Computed values

At the BEEF-vdW on rev-vdW-DF2 geometries level, an ordered monolayer of the silanetriol C8H20O3Si (O-H* + R-Si(OH)3 → O-Si(OH)2R* + H2O, R = octyl) on hydroxylated wurtzite ZnO(0001), with 5.6 bridging OH per nm² (3.7 molecules per nm², 2 per cell) (remark: not checked against measurements; the polar slab has an unscreened field; the silanes aren't cross-linked; protons moved, so the layer isn't quite the equation's product; includes a rearrangement of the surface) shows a grafting energy per molecule from the vapour onto the ungrafted surface (favourable when negative) of -1.71 eV.

At the r2SCAN+rVV10 on rescaled r2SCAN geometries level, interstitial O in Ta5N6 in P63/mcm (most stable site, O taken from O2 gas) (remark: not checked against measurements; the real crystal is probably full of vacancies, unlike this ideal one) shows a solution energy E_sol excluding zero-point energy of 0.59 eV and an E_sol incl. r2SCAN ZPE of 0.65 eV.

According to PBEsol on r2SCAN geometries, Ca diffusing by the vacancy mechanism in TiB2 (titanium diboride) in #191 (on Ti's site, paired with a vacancy of Ti) (remark: not checked against measurements; activation energies built on it missed their lab check) has a migration barrier within the (001) plane of 5.93 eV, an upper bound on the migration barrier for three-dimensional diffusion of 9.26 eV and a highest saddle-point energy for solute jumps, relative to the most stable solute–vacancy pair of 3.58 eV.

At the LDA on r2SCAN+rVV10 geometries level, a shorted capacitor of tetragonal (P4mm) PbZr0.5Ti0.5O3 (001) between VN(001) electrodes (17 cation planes thick, ending in (Zr,Ti)O2, ordered alloy, rock-salt VN strained to fit the film, abrupt single-domain model) (remark: the same calculation in r2SCAN+rVV10 missed its lab check; sensitive to spin; carriers spilled into the film in r2SCAN+rVV10, so barriers and fields reflect a pinned band edge, not the interface; includes any change in the interface's bonding) shows a switching-induced shift of the electron injection barrier (P away from minus toward the electrode) of 0.63 eV.

At the LAK on r2SCAN geometries level, Mg-doped SiGe (F-43m, 6.25% of Ge sites substituted, 1.5×10²¹ cm⁻³) (ordered alloy, periodic array of neutral dopants, at the undoped r2SCAN lattice, no spin-orbit coupling) (remark: not checked against measurements) shows a doping-induced valence band edge shift (aligned at the host cores) of 0.455 eV, a VBM spectral weight of 72 %, a Mg contribution to the valence band maximum of 3.3 %, a dopant-induced CB edge shift (host-core reference) of 0.159 eV, a spectral weight P_Km(k) of the conduction band edge state of 94 % and a Mg contribution to the conduction band minimum of 0.9 %.

At the r2SCAN on HSE06 geometries level, a H–Al defect pair (H_i–Al_Si) in ZrSiO4 (zirconium silicate) in #141 (charge -1, spin 1/2, about C1 symmetry, nucleus: Zr with 8 O at 2.17 to 2.34 Å and 1 H at 2.49 Å, with the most spin) (remark: not checked against measurements; this charge is never the stable one) shows a ⁹¹Zr quadrupole coupling constant C_Q of -52.0 MHz.

At the HSE06 on r2SCAN geometries level, Be_i at the 90° In-core Shockley partial in InP (indium phosphide) in #216 (Burgers vector 1/6⟨112⟩, line along ⟨110⟩, glide plane (111), core structure: glide set, with the double-period reconstruction, one defect per 16.7 Å of line) (remark: not checked against measurements) shows a ground-state charge of the core-segregated defect, Fermi level 64% of the gap above the valence band edge of 2 e and a lowest-formation-energy charge state in the bulk crystal, E_F − E_V = 64% of E_g of 2 e.

According to GGA-PBEsol, oxygen-deficient Sc-doped rutile TiO2 (2 Ti-site Sc and 1 O vacancy in 8 f.u.) (lowest arrangement found, (101) film clamped to the lattice of MoO2, space group P1, the ideal rutile cell's axes) (remark: not checked against measurements; the film keeps a shear from its dopants' order; undoped rutile TiO2 comes out much too soft; includes local shifts around the defects) has an ionic polarisation (point-charge model, formal valences) of 8.2 μC/cm2.

According to r2SCAN+rVV10, amorphous Si2N2O with 1.7 NH2, 3.4 OH and 3.4 NH per nm², after adsorbing 3.4 HF per nm² (1.18 nm² cell) (remark: a rebuilt layer, which a real surface needn't reach; one patch of a glass that a learned potential made; the starting surface has a lower form) has a mean q_Bader(O) before modification, lifted surface O bonded to 1 added H atoms of -1.69 e and a mean Bader charge on the modified surface, lifted O bonded to 1 added H of -1.47 e.

According to r2SCAN+rVV10 with PBEsol's Born charges and ε∞, Ruddlesden-Popper Sr5Ti4O13 with 1 Sr replaced by Ca per 2 formula units (stress-free, space group P1, the ideal Ruddlesden-Popper cell's axes a ≤ b, single domain at 0 K and fixed strain) (remark: this method missed its lab check; functionals disagree over twofold along one direction; the cell is polar, so this may be a frozen ferroelectric's response) has a directionally averaged static relative permittivity ε_r of 248, an a-axis static dielectric constant of 403, a static dielectric tensor component ε_bb of 290 and a static permittivity parallel to the c axis of 52.1.

At the r2SCAN+rVV10 level, a C atom (bonded to 2 H, O and C; one of 3 alike) of intact adsorbed Al(OEt)3 on α-cristobalite SiO2(101) with 4.9 single silanols per nm² (coverage 0.61 per nm²) shows a bond distance R(C–H) of 1.10 Å, a bond distance R(C–O) of 1.40 Å, a length of the C–C bond of 1.52 Å and a height z (z = 0 at the top heavy atom of the adsorbate-free surface) of 3.5 Å.

At the HSE06 at r2SCAN's lattice level, a N–Al defect pair (N_O–Al_Si) in HfSiO4 (hafnium silicate) in #141 (charge +3, C1 symmetry, local vibrational mode: the only one, mainly a stretch of O-N) (remark: its lab check passed, but had no case like this) shows a harmonic frequency ω of 1942 1/cm.

According to HSE, N on O's site near the interface of amorphous HfO2 on amorphous InGaZn4O7 (4.0 Å into the amorphous InGaZn4O7 from interface 2, at a site bonded to 1 Ga + 2 Zn) (remark: one site in one model; a metastable level; the glass itself may hold the carrier; includes a wider rearrangement of the stack; not converged with the cell's size; an unsure charge correction; this method missed its lab check; includes rebonding) has a charge transition level above the a-InGaZn4O7 VBM for +4 → +5, at the fixed geometry of the initial charge state of 0.33 eV, a reorganization energy in the final charge state, q = +4 → +5 of 1.97 eV and a configuration-coordinate difference ΔQ between the +5 and +4 charge states of 10.8 amu^½ Å.

At the HSE06 ΔSCF on r2SCAN geometries level, a hydroxyl's O at an O vacancy holding two H (charge +2) in amorphous In-Zn oxide (In:Zn = 1:5) (remark: a learned potential made the glass; without the cell's charged background, about 0.2 eV higher per unit of positive charge; some sites include a lasting rearrangement of the glass) shows an avg. ΔBE(O 1s) (6 sites, vs. mean O BE of the defect-free film) of 1.60 eV, a shift in O 1s core-electron binding energy (ΔCEBE) from the O average of the film without defects, minimum of 6 sites of 0.89 eV and a highest of 6 site-resolved oxygen 1s binding-energy shifts, with the oxygen mean in the defect-free film taken as zero of 2.15 eV.

At the r²SCAN level, an O atom (bonded to 1 Ga and 3 Zn; 3.38 Å from the defect) at an O vacancy (charge 0; the missing O was bonded to 1 Ga and 3 Zn; nearest metals Zn at 1.6 Å, Zn at 1.7 Å, Ga at 1.8 Å, Zn at 2.3 Å and Zn at 3.5 Å) in amorphous Ga-Zn oxide (Ga:Zn = 1:2) (remark: such values missed their lab check; a learned potential made the glass) shows a NQCC C_Q for ¹⁷O of -3.58 MHz and an EFG asymmetry parameter η of 0.47.

According to r²SCAN, a vacant B site (Va_B) in BN (boron nitride) in #216 (net spin 3 μB at charge 0 and 2 μB at charge -1) (remark: such energies were too low in their lab check) has a vertical emission energy for radiative capture of an electron by the defect in charge state 0 of 2.96 eV, an E_opt (vertical), electron photoionization to the conduction band from charge -1 of 3.75 eV, a classical (Franck-Condon) emission energy for radiative hole capture at charge -1 of 1.24 eV and a vertical photoionization energy for hole emission from charge state 0 of 2.04 eV.

At the ωB97X-D3(BJ) level, the reaction of Si(CH3)2(N(CH3)2)(NH2) with NH3 in the gas phase to give Si(CH3)(N(CH3)2)(NH2)2 and CH4 shows a singlet TS entropy relative to isolated reactants (T = 298 K, p = 1 bar) of -169.3 J/(mol K) and a ΔZPE‡ (singlet, relative to separated reactants) of 0.7 kJ mol⁻¹.

According to PBEsol ΔSCF on r2SCAN+rVV10 geometries, a Si atom (in C4H12NSi; bonded to N and 2 C, and to C of the surface) of reacted SiMe3(NMe2) (split into C4H12NSi (on C) and CH3 (on C)) on bare diamond(100), with symmetric dimers (2×1) (coverage 0.99 per nm²) (remark: its lab check passed, but had no case like this; other products may be lower) has a binding energy E_b of the silicon 2p3/2 level with respect to the vacuum level of the surface without adsorbates (calibrated to one measured line) of 106.36 eV.

At the LC-ωPBE-D3(BJ)/SMD//B3LYP-D4 level, the aqueous reaction HBr + Al(OH)2(PH2)(H2O) → PH3 + AlBr(OH)2(H2O) (undissociated molecules at 1 mol/L in pure water, no explicit solvent) (remark: checked against only a few measurements) shows a Δ_rG(25 °C) of -125.3 kJ mol⁻¹.

At the HSE level, an O vacancy near an interface of the Hf0.5Zr0.5O2/SiO2/Si(001) stack (0.1 Å into the amorphous Hf0.5Zr0.5O2 from interface 2, the first interface of SiO2 with Hf0.5Zr0.5O2) (remark: one site in one model; shallow levels aren't counted; the defect moves or rebonds away from this site; includes a wider rearrangement of the stack; a lower structure may be missing) shows a stable charge state throughout the Si band gap of 2 e.

According to transition-state theory on RPBE with r2SCAN+rVV10's prefactor, an isolated Bi adatom at the A step of stepped Os(0001) (square microfacet) (remark: the same calculation in r2SCAN+rVV10 missed its lab check on barriers) has a step-edge diffusion hop rate per path along the lower side of the step at 25 °C of 2700 s⁻¹, a step-edge diffusion hop rate per path along the lower side of the step at 100 °C of 170000 s⁻¹, a step-edge diffusion hop rate per path along the lower side of the step at 250 °C of 1.9e+07 s⁻¹ and a step-edge diffusion hop rate per path along the lower side of the step at 400 °C of 2.6e+08 s⁻¹.

According to binary-encounter-Bethe (BEB) theory on G0W0 levels//ωB97X-D3(BJ), gaseous MgCl(NMe2) (name: chloro(dimethylamido)magnesium) (remark: not checked against measurements) has a position of the maximum in the electron ionisation cross-section of 68 eV.

At the HSE06+D3(BJ) level, a W vacancy near the amorphous HfO2/monolayer WS2 interface (3.1 Å into the monolayer WS2 from interface 2, at a site bonded to 6 S) (remark: one site in one model; one charge is only metastable; the carrier is trapped on other atoms nearby; not converged with the cell's size; this method missed its lab check) shows a thermodynamic charge transition level ε(-3/-4) relative to the valence band maximum of monolayer WS2 of 2.38 eV, a (-3/-4) charge transition level relative to the monolayer WS2 CBM, measured downward of -0.31 eV, a -3/-4 trap level above the valence band edge of amorphous HfO2 of 3.73 eV and a CTL (-3/-4) depth below the a-HfO2 CBM of 1.82 eV.

According to r2SCAN molecular dynamics, a lattice As atom given an initial recoil energy in ordered In0.5Ga0.5As (CuAu-ordered zinc blende structure, bonded to 2 Ga and 2 In, 144-atom cell at 0 K, kicked along [-1 0.25 0.08], 41° from pointing at a bonded neighbour, on a line that passes 1.6 Å from the Ga atom 1.9 Å ahead, one trajectory after a recoil of 17.2 eV) has a distance of the primary knock-on atom (PKA) from its initial position at 60.73 fs of 3.05 Å, a distance of the primary knock-on atom (PKA) from its initial position at 88.75 fs of 3.71 Å, a distance of the primary knock-on atom (PKA) from its initial position at 135.74 fs of 4.10 Å, a distance of the primary knock-on atom (PKA) from its initial position at 203.97 fs of 4.59 Å, a distance of the primary knock-on atom (PKA) from its initial position at 305.68 fs of 4.36 Å and a distance of the primary knock-on atom (PKA) from its initial position at 452.74 fs of 3.96 Å.